Ruddlesden-Popper distrontium titanate in No. 139, +2.4% shear strain between [110] and [001] by r2SCAN+D3(BJ)-ATM → E_strained − E_unstrained 1.774 meV atom⁻¹, shear stress σ_s 1.757 GPa